Calculated properties

Ge3Si3N8 (C2), -3% biaxial strain in the (001) plane; PBEsol; strain energy per atom: 30.06 meV/atom; average in-plane normal stress (+ tensile, − compressive): -15.76 GPa
2H graphite (carbon), +3% biaxial strain in the (0001) plane, other dimensions held; GFN1-xTB (tight binding); strain energy per atom: 66.02 meV/atom; average in-plane normal stress (+ tensile, − compressive): 38.51 GPa
In$_{3}$PAsSb (No. 8), +2.4% biaxial strain in the (100) plane; SevenNet-l3i5 (machine-learned potential); strain energy per atom: 9.089 meV/atom; average in-plane normal stress (+ tensile, − compressive): 1.962 GPa
β-tritin tetranitride (No. 176), -2% biaxial strain in the (11-20) plane; PET-OMat-S+D3(BJ) (machine-learned potential); strain energy per atom: 6.673 meV/atom; average in-plane normal stress (+ tensile, − compressive): -3.107 GPa
Hf$_{3}$ZrO$_{8}$ (No. 115), -1.5% biaxial strain in the (100) plane; PET-MAD-S 1.6 (machine-learned potential); strain energy per atom: 4.873 meV/atom; average in-plane normal stress (+ tensile, − compressive): -4.912 GPa
Al$_{3}$GaAs$_{4}$ (No. 215), +4.5% biaxial strain in the (111) plane, other dimensions held; r2SCAN (remark: doubtful: it includes the strain energy of another functional's geometry); strain energy per atom: 78.07 meV/atom
TiTa$_{2}$NbC$_{4}$ (No. 8), +3% biaxial strain in the (010) plane, other dimensions held; SevenNet-l3i5 (machine-learned potential); strain energy per atom: 40.38 meV/atom; average in-plane normal stress (+ tensile, − compressive): 18.30 GPa
CoPt$_{2}$Ni (No. 8), -1% uniaxial strain along [100]; EAM (force field); strain energy per atom: 0.763 meV/atom; uniaxial normal stress (compression negative): -1.939 GPa